Task: estimate the DFT-HSE06 result for ordered Sn0.25Ge0.5Si0.25SeS (P2).
Answer: mean separation ⟨d⟩ between selenium and its 2 closest neighbors 2.382 Å and mean separation ⟨d⟩ between sulfur and its 2 closest neighbors 2.259 Å

Q: What does DFT-PBEsol give for a (010) slab of strontium gadolinium oxide Sr2GdO4 (Pbam) (5.0 Å film)?
A: The electronic density of states near the Fermi level (within about 0.2 eV) is 0.514 states/eV per atom, the spin polarization P close to the Fermi level is 99.66 % and the largest on-site spin moment is 6.622 μB.